orthorhombic Ir2Nb3Ti3 [Pmm2, orthorhombic]
functional: PBEsol
volume: 15.9 Å³/atom

cubic Sc4Te3Se [Fm-3m, cubic]
functional: PBEsol
remark: doubtful: two programs disagree under PBEsol
energy relative to the Cmmm order: 45.87 meV/atom

tetragonal TlZn2Y2 [P4/mbm, tetragonal]
functional: r²SCAN
bulk modulus: 68 GPa

trigonal Pb6SSe4Te [P3m1, trigonal]
functional: HSE06
remark: doubtful: it includes the strain energy of another functional's geometry
formation energy: -0.57 eV/atom

orthorhombic SnGe6Se3S2Te2 [Imm2, orthorhombic], at a pressure of 4 GPa
functional: r²SCAN
calculated band gap: 0.00 eV

tetragonal PdVTa [P4mm, tetragonal], at a pressure of 4.5 GPa
functional: r²SCAN
lattice constant a: 3.148 Å
lattice constant c: 9.159 Å
density: 12.38 g/cm³
mean distance to the nearest neighbour: 2.648 Å
shortest distance from Ta to its first shell of neighbours: 2.685 Å
longest distance from Ta to its first shell of neighbours: 3.187 Å

trigonal Hf6CN2 [P-31m, trigonal], -0.5% biaxial strain parallel to (10-10)
functional: PBEsol
calculated band gap: 0.00 eV

Hg2Mg2S3Te [Cm]
functional: PBEsol
formation energy: -0.66 eV/atom

orthorhombic C4H11NO2S [Pmn21, orthorhombic]
functional: DSH
calculated smallest direct gap: 10.59 eV

Cs2Cu2ZrTe4 [C222], -2.25% biaxial strain in the (001) plane, other dimensions held
functional: WC
energy relative to the unstrained cell: 7.295 meV/atom
mean in-plane stress, positive in tension: -1.776 GPa

monoclinic V2MnS2Se2 [C2/m, monoclinic], parallel spins
functional: MGGAC
density of states within about 0.4 eV of the Fermi level: 0.544 states/eV per atom
spin polarisation near the Fermi level: 20.19 %
largest spin moment on one atom: 3.743 μB

tetragonal OsBa2N2 [I4/mmm, tetragonal]
functional: LDA
remark: doubtful: the gap is so narrow that the bands may be crossed or inverted
calculated smallest direct gap: 0.060 eV